DFT results

MS2 predicts that monoclinic ordered PdSi0.75Ge0.25 (Pm, no. 6) has a D(E) averaged from about 0.4 eV below to about 0.4 eV above EF of 0.258 states/eV per atom.
DFT-r2SCAN gives rhombohedral Mg5Au (R32, no. 155) a D(E) averaged from about 0.4 eV below to about 0.4 eV above EF of 0.315 states/eV per atom.